Within r²SCAN+rVV10, NaLi13Cu7Sn7 (R3m) is found to have a crystallographic density Dx of 5.30 g/cm³, an energy relative to competing phases of 27 meV per atom, a crystal binding energy relative to isolated atoms of 2.99 eV/atom and a DOS(EF) of 0.26 per eV per atom.